Q: What does r2SCAN0 give for ZrHfSiO$_{6}$ [P2, no. 3] (+4.5% uniaxial strain along [010])?
A: The computed E$_{g}$ is 7.12 eV.

Task: estimate the DFT (PBE) result for ZrTi$_{2}$Ni$_{9}$ [R$\bar{3}$m, no. 166].
Answer: lattice constant a 5.162 angstrom and c 18.95 angstrom

Q: What does SCC-DFTB (tight binding) give for Ag [C2/m, no. 12] (+1.2% biaxial strain in the (001) plane)?
A: The DOS within ~0.2 eV of E$_{F}$ is 0.338 states/eV per atom, the average v$_{F}$ is 11.65 10⁵ m/s, the strain energy E$_{s}$ is 0.664 meV/atom and the average in-plane stress (σ$_{xx}$ + σ$_{yy}$)/2 (tensile > 0) is 0.312 GPa.

Q: What does DFT (PBEsol) give for a sheet of ZrTiSeS3O2 (+4% biaxial strain in its plane) (remark: doubtful)?
A: The VBM depth below vacuum is 5.67 eV.

Q: What does DFT (PBE) give for BaMgB₈ [Pmn2₁, #31] (remark: doubtful)?
A: The DOS within ~0.4 eV of E$_{F}$ is 0.053 states/eV per atom.

Task: estimate the LAK result for Y$_{2}$O$_{3}$ [Pbcn, no. 60] (remark: doubtful).
Answer: hole effective mass m$_{h}$* harmonically averaged over directions 2.001 m0

Q: What does DFT (PBEsol) give for Mg2CdO3 [C2/m] (+0.75% biaxial strain in the (100) plane)?
A: The lattice constant a is 13.52 angstrom, the b-axis length is 3.119 angstrom, the c is 6.309 angstrom, the mass density is 5.378 g cm⁻³, the average distance from each atom to its closest neighbor is 2.127 angstrom and the smallest first-neighbour distance of cadmium is 2.259 angstrom.

Q: What does DFT (PBEsol) give for a 2D form of ordered W$_{0.5}$Mo$_{0.5}$Te$_{2}$ (+1.5% uniaxial strain in its plane, at right angles to a shortest lattice vector)?
A: The lattice constant a is 3.485 angstrom, the b-axis length is 6.143 angstrom, the average distance from each atom to its closest neighbor is 2.708 angstrom, the distance between the outermost atomic planes is 3.596 angstrom, the smallest first-neighbour distance of tungsten is 2.711 angstrom and the longest W–neighbour distance in the first coordination sphere is 2.718 angstrom.

Q: What does MACE-MPA-0 (machine-learned potential) give for Ni7Al2Ge2 [P-6m2]?
A: The c$_{44}$ is 46.51 GPa.

Task: estimate the PET-OMAD-S+D3(BJ) (machine-learned potential) result for AlVSe$_{4}$ [I$\bar{4}$, no. 82].
Answer: B$_{0}$ 31 GPa

Q: What does SevenNet-0 (machine-learned potential) give for Ga$_{2}$O$_{3}$ [R$\bar{3}$, no. 148] (+2.4% uniaxial strain along [0001], other dimensions held)?
A: The strain energy E$_{s}$ is 4.140 meV/atom and the uniaxial tensile stress (negative in compression) is 5.163 GPa.

Q: What does DFT-LDA give for ordered Ga$_{0.25}$Al$_{0.75}$N [Pm, no. 6] (+1% biaxial strain in the (010) plane)?
A: The hole effective mass m$_{h}$* harmonically averaged over directions is 0.692 m0.

Task: estimate the DFT (PBE) result for Au$_{3}$Cu$_{3}$Sn$_{2}$ [Amm2, no. 38].
Answer: DOS within ~0.2 eV of E$_{F}$ 0.271 states/eV per atom

Q: What does DFT (PBE) give for Ta$_{2}$CSi [Pmmn, no. 59]?
A: The V/N is 14.2 A^3/atom.

Task: estimate the PBE+D3(BJ) result for CuCl [Pm$\bar{3}$m, no. 221].
Answer: computed E$_{g}$ 0.00 eV
As measured, CuCl (F-43m) has a band gap of 3.4 eV (direct).

Task: estimate the DFT (r2SCAN) result for MoPtS$_{4}$ [P$\bar{6}$m2, no. 187] (on the lattice of MoPtSe4).
Answer: DOS within ~0.2 eV of E$_{F}$ 0.461 states/eV per atom